DFT results

Q: What does r²SCAN+U give for triclinic Ag$_6$MgMo$_{10}$O$_{33}$ [P1, No. 1]?
A: The mean atomic volume is 14 Å3/atom.